DFT results

With PET-OMat-S (machine-learned potential), we obtain for rhombohedral ordered GeS$_{0.5}$Se$_{0.5}$ (R$\bar{3}$m) (remark: without LO-TO splitting) a highest optical phonon frequency at Γ of 178 1/cm.
With MACE-MPA-0 (machine-learned potential), we obtain for tetragonal InGaScSb$_{3}$ (I4mm) (remark: without LO-TO splitting) a highest optical phonon frequency at Γ of 217 1/cm.
With PBEsol, we obtain for a sheet of HfSSe (remark: without LO-TO splitting) a highest optical phonon frequency at Γ of 362 1/cm.
Calculations on trigonal hafnium ditelluride (HfTe$_{2}$) (P$\bar{3}$m1) with PBE+D3(BJ) (remark: without LO-TO splitting) yield a highest optical phonon frequency at Γ of 185 1/cm.
With EAM (force field), we obtain for B2 nickel monoaluminide (Pm$\bar{3}$m) (+3.6% uniaxial strain along [001]) (remark: without LO-TO splitting) a highest optical phonon frequency at Γ of 329 1/cm.
Calculations on rhombohedral ordered Sc$_{0.5}$In$_{0.5}$N (R$\bar{3}$m) (+2.4% uniaxial strain along [1-100], other dimensions held) with PBE (remark: without LO-TO splitting) yield a highest optical phonon frequency at Γ of 545 1/cm.
Calculations on trigonal TiCoAl (P3m1) with PBE (remark: without LO-TO splitting) yield a highest optical phonon frequency at Γ of 303 1/cm.
Calculations on Pd2Ni2GeSi3 (Pm) with PET-OMat-S (machine-learned potential) (remark: without LO-TO splitting) yield a highest optical phonon frequency at Γ of 362 1/cm.
With SevenNet-l3i5 (machine-learned potential), we obtain for tetragonal KLaNb$_{2}$O$_{6}$ (P4/mmm) (remark: without LO-TO splitting) a highest optical phonon frequency at Γ of 629 1/cm.
Calculations on monoclinic TaNbS$_{5}$ (Cm) with MACE-MPA-0 (machine-learned potential) (remark: without LO-TO splitting) yield a highest optical phonon frequency at Γ of 468 1/cm.
With SevenNet-0 (machine-learned potential), we obtain for monoclinic FeBi$_{2}$SnO$_{6}$ (Cm) (remark: not the ground state; without LO-TO splitting) a highest optical phonon frequency at Γ of 597 1/cm.
With PET-OMat-S (machine-learned potential), we obtain for rhombohedral Y$_{5}$Ga$_{2}$N$_{7}$ (R3m) (remark: without LO-TO splitting) a highest optical phonon frequency at Γ of 624 1/cm.
With MACE-MPA-0 (machine-learned potential), we obtain for cubic Sc$_{2}$Ti$_{2}$O$_{7}$ (Fd$\bar{3}$m) (remark: without LO-TO splitting) a highest optical phonon frequency at Γ of 795 1/cm.
Calculations on Li2SnN2 (P-3m1) with PBEsol (remark: without LO-TO splitting) yield a highest optical phonon frequency at Γ of 573 1/cm.
With PBE, we obtain for tetragonal LiScCoH$_{5}$ (P4/nmm) (-1.5% biaxial strain in the (001) plane) (remark: without LO-TO splitting) a highest optical phonon frequency at Γ of 1835 1/cm.
Calculations on orthorhombic Nb$_{3}$Al$_{5}$ (Pmmm) with PET-OMAD-S (machine-learned potential) (remark: without LO-TO splitting) yield a highest optical phonon frequency at Γ of 362 1/cm.
With LDA, we obtain for hexagonal ordered Sc$_{0.5}$Al$_{0.5}$N (P$\bar{6}$m2) (+1.5% shear strain between [1-100] and [0001]) (remark: without LO-TO splitting) a highest optical phonon frequency at Γ of 685 1/cm.
Calculations on SnSi5Ge6 (Cm) with PET-OMAD-S (machine-learned potential) (remark: without LO-TO splitting) yield a highest optical phonon frequency at Γ of 396 1/cm.
Calculations on monoclinic In$_{2}$Sc$_{3}$Al$_{3}$N$_{8}$ (Cm) with SevenNet-0 (machine-learned potential) (remark: without LO-TO splitting) yield a highest optical phonon frequency at Γ of 714 1/cm.
With PW91, we obtain for CuPt-ordered InP$_{0.5}$As$_{0.5}$ (+1.5% biaxial strain in the (0001) plane) (remark: without LO-TO splitting) a highest optical phonon frequency at Γ of 288 1/cm.
Calculations on cubic tantalum monoboride (TaB) (Fm$\bar{3}$m) (on the lattice of TaC) with RPBE (remark: without LO-TO splitting) yield a highest optical phonon frequency at Γ of 646 1/cm.
With r2SCAN, we obtain for rhombohedral V$_{2}$MnCoBi$_{2}$ (R3m) (remark: without LO-TO splitting) a highest optical phonon frequency at Γ of 300 1/cm.
With PET-OMat-S (machine-learned potential), we obtain for tetragonal SrAg$_{2}$As$_{2}$ (P4/nmm) (remark: without LO-TO splitting) a highest optical phonon frequency at Γ of 199 1/cm.
With PET-OMat-S (machine-learned potential), we obtain for α-zirconium (P6$_{3}$/mmc) (-3% biaxial strain in the (10-10) plane) (remark: without LO-TO splitting) a highest optical phonon frequency at Γ of 158 1/cm.